Calculated properties

Q: What does r²SCAN, from the optical spectrum give for V-phase Nb4Ni4Si7?
A: The conduction-electron plasma energy is 2.26 eV.

Q: What does G0W0@PBEsol give for 3R-TaS2 [R3m] (start: PBEsol)?
A: The Z(EF) from PBEsol-based G0W0 is 0.639, the reduction in band dispersion at EF by G₀W₀ corrections to PBEsol is -23 % and the PBEsol+G0W0 occupied QP bandwidth is 6.41 eV.

Q: What does G0W0 with the Bethe-Salpeter equation (from r²SCAN) give for Ba2Sc2O5 [Pbam] (remark: estimated for the indirect exciton, with the direct one at 4.04 eV)?
A: The calculated Eg^opt (G0W0+BSE) is 3.91 eV.

Q: What does DD-r²SCANH with spin-orbit coupling give for Ba3(BO3)P [P63/mmc]?
A: The difference between the lowest direct and fundamental band gaps (E_dir − Eg) in DD-r2SCANH is 0.22 eV.

Q: What does DFT-r2SCAN give for yttrium oxide carbodiimide [P-3m1]?
A: The average volume per atom is 13.9 Å³ per atom.

Q: What does DFT-r2SCAN give for rock-salt cadmium monoxide?
A: The shear modulus is 53 GPa and the E-modulus is 143 GPa.

Q: What does DFT-r2SCAN give for Mn2Ru4GaGe [R-3m]?
A: The bulk elastic modulus is 231 GPa.

Task: estimate the DFT-r2SCAN result for cubic Laves phase LaOs2.
Answer: theoretical density 14.98 g/cm^3, cohesive energy 6.75 eV per atom and Fermi-level density of states 1.072 per eV per atom

Task: estimate the the free ion's multiplets result for Pr3AsSe2 [Immm].
Answer: free-ion μ_eff of the f ion at room temperature 3.6 μB

Q: What does isotropic Eliashberg theory in r²SCAN give for WAs2 [C2/m]?
A: The r2SCAN superconducting transition temperature from isotropic Eliashberg theory is 1.7 K.

Q: What does Boltzmann equation in r²SCAN, with N's mass set to 31 give for wurtzite gallium mononitride (temperature: 300, mass of: N, mass: 31.0)?
A: The coherence fraction κC/(κP + κC) at room temperature from r2SCAN BTE calculations with one element's mass modified is 0.08 %, the four-phonon contribution to the total scattering rate of heat-carrying phonons at room temperature with one element's mass modified (BTE, r2SCAN) is 3.8 %, the mean free path Λ50 at which the normalized cumulative κ_lat reaches 0.5 (r²SCAN BTE, one element's mass modified, T = 300 K) is 698.6 nm, the lattice thermal conductivity along the a axis at room temperature from the Boltzmann transport equation in r2SCAN with the atomic mass of one element changed is 152.52 W/m-K, the b-direction κph at room temperature from the Peierls–Boltzmann equation at the r²SCAN level, with one element assigned a different atomic mass is 152.52 W/m-K and the c-axis lattice thermal conductivity at room temperature from the Boltzmann transport equation in r2SCAN with the atomic mass of one element altered is 146.67 W/m-K.

Q: What does DFT-r2SCAN give for Ti2InN [P63/mmc]?
A: The relative width of the superconducting gap distribution on the Fermi surface in r2SCAN, with any spin-orbit coupling correction is 119 %, the clean-limit London penetration depth (r2SCAN, with any spin-orbit correction) is 70 nm, the ξ0 (clean limit, r2SCAN + any SOC correction) is 327 nm, the electron–phonon coupling constant times mean square phonon energy (r2SCAN, including any spin–orbit correction) is 537 meV² and the electron-phonon-coupling-weighted log-average phonon energy is 27.7 meV.

In the lab, CuInS2 (I-42d) shows a density of 4.75 g/cm³ (chalcopyrite).
Q: What does DFT-r2SCAN give for chalcopyrite copper indium disulfide [I-42d]?
A: The theoretical density is 4.75 g/cm^3, the ΔE vs. competing phases is -42 meV atom⁻¹ and the cohesive energy is 3.69 eV per atom.

Q: What does DFT-r2SCAN give for a (010)-oriented surface of Cs2Bi2O5 [Imma]?
A: The E_surf is 0.29 J/m2.

Task: estimate the the bands' velocities (r²SCAN, with PBEsol's spin-orbit correction) result for Sc2TaB6 [P6/mmm].
Answer: ωp (r2SCAN + SOC correction, if any) 5.04 eV

Q: What does DFT-r2SCAN give for YPt2Au3 [Imm2]?
A: The theoretical density is 15.95 g/cm^3, the ΔE vs. competing phases is 7 meV atom⁻¹, the cohesive energy is 4.94 eV per atom and the Fermi-level density of states is 0.26 per eV per atom.

Q: What does DFT-r2SCAN give for TaBSe [Cmcm]?
A: The magnetization M is 0.00 μ_B/atom.

Q: What does DFT-r2SCAN give for Cu3AsSe2S2 [C2]?
A: The bulk elastic modulus is 74 GPa.

Q: What does DFT-r2SCAN give for lithium trivanadate [P21/m]?
A: The heat of formation is -2.50 eV per atom.

Task: estimate the r²SCAN+rVV10 result for Nd5AsTe4 [I4/mmm].
Answer: theoretical density 7.04 g/cm^3, ΔE vs. competing phases 25 meV atom⁻¹ and Fermi-level density of states 0.40 per eV per atom

Task: estimate the DFT-r2SCAN result for NdIr2Si2 [P4/nmm] (remark: 4f levels left out).
Answer: calculated band gap Eg 0.00 eV

Task: estimate the r²SCAN+U result for Ga4V2O9 [P-3c1].
Answer: magnetization M 0.00 μ_B/atom

Task: estimate the an independent-particle absorption spectrum (r²SCAN+rVV10, shifted to HSE06's gap) result for Mn2In2O7 [Fd-3m].
Answer: maximum theoretical power conversion efficiency (PCE) of a solar absorber layer 30 nm thick 0.174 %, calculated absorption onset offset E_onset − Eg 0.99 eV, double refraction for 589 nm light 0.000 and 589 nm refractive index 2.59

Q: What does an optimally tuned hybrid (PBE-based) give for spinel AgIn5S8?
A: The optimally tuned αSR is 24.5 % and the spread of the Wannier function used for tuning is 2.52 Å².